DFT (PBEsol) predicts that rhombohedral KLuO2 [R-3m] has a min. optical phonon freq. at Γ (imag. as negative) of -105.0 1/cm.

DFT (PBEsol) predicts that cubic F6FeLa [Fm-3m] (-1.6% biaxial strain in the (110) plane) has a min. optical phonon freq. at Γ (imag. as negative) of -55.00 1/cm.

hybrid DFT (HSE06) gives trigonal C4NbSiV2 [P3m1] a min. optical phonon freq. at Γ (imag. as negative) of 92.05 1/cm.

rigid-ion Morse (force field) predicts that tetragonal dibarium germanate [I4/mmm] (+2% uniaxial strain along [001]) has a min. optical phonon freq. at Γ (imag. as negative) of 101.1 1/cm.

DFT (r2SCAN) gives monoclinic dititanium trisulfide [C2/m] a min. optical phonon freq. at Γ (imag. as negative) of 90.77 1/cm.

DFT (PBEsol) gives monoclinic BrHSTl2 [P2_1/m] (-2% uniaxial strain along [100]) a min. optical phonon freq. at Γ (imag. as negative) of 25.14 1/cm, an orientationally averaged electronic relative permittivity εr,∞ of 7.226 and a mean long-wavelength refractive index of 2.688.

MACE-MPA-0 (machine-learned potential) predicts that cubic Cu4HfHg [F-43m] has a min. optical phonon freq. at Γ (imag. as negative) of 83.28 1/cm.

DFT (r2SCAN) gives CaMo2O5 [P21/m] (+3% biaxial strain in the (100) plane, other dimensions held) a min. optical phonon freq. at Γ (imag. as negative) of -115.9 1/cm.

DFT (r2SCAN) predicts that tetragonal Pb2Ru [I4/mcm] (at 6 GPa) has a min. optical phonon freq. at Γ (imag. as negative) of 58.03 1/cm.

PET-OMAD-S (machine-learned potential) predicts that orthorhombic AlCd2 [Cmmm] has a min. optical phonon freq. at Γ (imag. as negative) of 48.14 1/cm.

DFT (r2SCAN) gives monoclinic Nb2Ta [C2/m] (+1.5% uniaxial strain along [100]) a min. optical phonon freq. at Γ (imag. as negative) of 146.3 1/cm.

DFT (PBEsol) predicts that monoclinic ordered Hf0.25Zr0.75C [Cm] (on the lattice of HfZr3B4) has a min. optical phonon freq. at Γ (imag. as negative) of 125.2 1/cm.

r2SCAN+D3(BJ) gives orthorhombic CN2OS2 [P2_12_12_1] (at 1 GPa) a min. optical phonon freq. at Γ (imag. as negative) of 52.12 1/cm.

DFT (PBEsol) predicts that tetragonal ordered Mg0.25Zn0.75Te [P-4m2] has a min. optical phonon freq. at Γ (imag. as negative) of 40.37 1/cm, an orientation-averaged phonon thermal conductivity at room temperature of 10.90 W m-1 K-1, a basal-plane (⊥ c) lattice thermal conductivity at room temperature of 12.22 W m-1 K-1, a c-axis component of the lattice thermal conductivity tensor at room temperature of 8.272 W m-1 K-1 and an isotopically pure lattice thermal conductivity κ_pure at room temperature, averaged over x, y and z of 11.24 W m-1 K-1.

DFT (PBEsol) gives LaNi2Ge2 [I4/mmm] a min. optical phonon freq. at Γ (imag. as negative) of 25.08 1/cm.

rVV10 predicts that trigonal NbS3TeTi [P3m1] has a min. optical phonon freq. at Γ (imag. as negative) of 23.92 1/cm.

DFT (PBEsol) gives cubic AuRuVZn [F-43m] a min. optical phonon freq. at Γ (imag. as negative) of 117.8 1/cm.

hybrid DFT (HSE06) gives hexagonal AuCu [P6/mmm] a min. optical phonon freq. at Γ (imag. as negative) of -47.52 1/cm.

hybrid DFT (HSE06) gives monoclinic AgBiPb [C2/m] (remark: doubtful: the cells may differ in a second way, such as a distortion that only some of them made, so their differences needn't come from the stated change) a min. optical phonon freq. at Γ (imag. as negative) of 27.88 1/cm.

DFT (r2SCAN) gives orthorhombic CoHf2N [Cmcm] (-2.4% uniaxial strain along [010]) a min. optical phonon freq. at Γ (imag. as negative) of 34.57 1/cm.

DFT (PBEsol) gives orthorhombic ordered AlAs0.5Sb0.5 [Pmn2_1] a min. optical phonon freq. at Γ (imag. as negative) of 41.21 1/cm.

DFT (r2SCAN) predicts that B2NP [P-4m2] has a min. optical phonon freq. at Γ (imag. as negative) of 269.8 1/cm.

r2SCAN+rVV10 gives rhombohedral S2Se2TiW [R3m] (on the lattice of WSnS2Se2) a min. optical phonon freq. at Γ (imag. as negative) of 21.00 1/cm.

DFT-LDA gives tetragonal CrSn2 [I4/mmm] a min. optical phonon freq. at Γ (imag. as negative) of 134.4 1/cm.

DFT (PBEsol) gives tetragonal Au4Pt [I4/m] (-1.5% biaxial strain in the (100) plane) a min. optical phonon freq. at Γ (imag. as negative) of 84.06 1/cm.

PET-OMat-S (machine-learned potential) gives Ti2Pt2AlSb [I-42d] a min. optical phonon freq. at Γ (imag. as negative) of 90.86 1/cm, an orientation-averaged phonon thermal conductivity at room temperature of 13.79 W m-1 K-1, a basal-plane (⊥ c) lattice thermal conductivity at room temperature of 14.30 W m-1 K-1, a c-axis component of the lattice thermal conductivity tensor at room temperature of 12.76 W m-1 K-1 and an isotopically pure lattice thermal conductivity κ_pure at room temperature, averaged over x, y and z of 13.93 W m-1 K-1.

PET-OMat-S (machine-learned potential) gives Be2Cd3S3Te2 [R3m] a min. optical phonon freq. at Γ (imag. as negative) of 29.63 1/cm.

MACE-MPA-0 (machine-learned potential) gives hexagonal AgCaGe [P6_3/mmc] a min. optical phonon freq. at Γ (imag. as negative) of 18.88 1/cm.

MACE-MPA-0 (machine-learned potential) gives tetragonal F2MnO2Sr2 [I4/mmm] (on the lattice of Sr2CuO2F2) a min. optical phonon freq. at Γ (imag. as negative) of 114.5 1/cm.

DFT (r2SCAN) gives rhombohedral AlLuN4Sc2 [R3m] a min. optical phonon freq. at Γ (imag. as negative) of 106.6 1/cm and a basal-plane (⊥ c) lattice thermal conductivity at room temperature of 9.527 W m-1 K-1.

HISS predicts that WMnAl [I4mm] (on the lattice of CrMnAl) has a min. optical phonon freq. at Γ (imag. as negative) of 286.4 1/cm.

DFT (r2SCAN) predicts that LaZnAs [P63/mmc] has a min. optical phonon freq. at Γ (imag. as negative) of -38.01 1/cm.